First-principles data

H_i in a supercell of amorphous HfO2 between TiN(001) electrode slabs, separation of 1.6 Å from the electrode's top atomic plane facing interface 1, areal concentration 8.6×10¹³ cm⁻² by r2SCAN meta-GGA (remark: one site in one model; includes a wider rearrangement of the stack; not checked against measurements) → defect formation energy at the electrode Fermi level, referenced to H2 molecules -0.65 eV